DFT results

2H-NbLiS2 (#194) | r2SCAN+D3 | ρ 4.40 g/cm^3 | signed distance to the hull of all other phases (positive above) -71 meV/atom
orthorhombic ScSBr (#59), gap: G0W0, wavelength: 589, thickness: 500 | r2SCAN with independent particles and G0W0's gap, where absorption reaches 1 per μm (remark: by direct transitions alone, 0.20 eV above the indirect gap) | photon energy at which the absorption coefficient reaches 1 μm⁻¹ 4.10 eV